Calculated properties

crystal & space group & functional & ρλ product along the least favorable axis [×10⁻¹⁶ Ω m²] \\
\hline
La2Ga3Si & P-6m2 & r²SCAN & 28.5 \\